hexagonal KAs4O6(N3) in P6/mmm / r2SCAN / bulk modulus K 40 GPa